Compound, Space group, System, Method, Remark, Isotropic ¹³C hyperfine coupling constant [MHz], ¹³C anisotropic hyperfine parameter b (A∥ = a + 2b) [MHz], Atomic spin population (Voronoi partitioning) [electrons], s-projected spin magnetization within the atom's PAW sphere [electrons], p contribution to the site's PAW-sphere spin magnetisation [electrons]
4H-SiC, P63mc, "As on Si's site next to interstitial O, 4H polytype, charge 0, spin 1/2, on the quasi-cubic site of Si, about C1 symmetry, nucleus: C with 4 Si at 1.88 to 1.90 Å, 3.52 Å from the atom with the most spin", HSE06, this charge is never the stable one; probably depends on the cell's size, 35.1, 0.26, 0.007, 0.005, 0.001
cubic diamond (carbon), -, "substitutional Cl impurity (Cl_C), charge -1, spin 1, about C2v symmetry, nucleus: C with 3 C at 1.48 to 1.49 Å and 1 Cl at 2.08 Å, with the most spin, mean of 2 alike", HSE06, -, 90.3, 32.9, 0.544, 0.036, 0.354